Calculated properties

| Formula | Symmetry | Case | Method | Result |
|---|---|---|---|---|
| BaRu2S4O2 | C2 | - | SCAN+rVV10 | E_f -1.02 eV/atom |
| Nb2MoAu | P4/mmm | - | r2SCAN | average volume per atom 17.2 Å3/atom |
| AgAlSn | F-43m | - | r²SCAN+rVV10 | E_f 0.11 eV/atom |
| FeAuF6 | R-3 | +0.8% equibiaxial strain in (10-10) | PBEsol | computed band gap 0.27 eV |
| MgScAgNi | F-43m | - | r2SCAN | average volume per atom 16.8 Å3/atom |
| Li2GeSiS4 | Fmm2 | - | r2SCAN | E_f -0.94 eV/atom |
| Nb2Pd | P4/nmm | at 2 GPa | r2SCAN | lattice constant a 3.289 Å; unit-cell parameter c 9.332 Å; density ρ 9.614 g/cm^3; average nearest-neighbour interatomic distance 2.744 Å; average distance from the Nb site to its 8 nearest neighbors 2.819 Å |
| SrSF6 | C2 | on the lattice of BaSF6 | HISS+SOC | computed direct band gap 7.290 eV |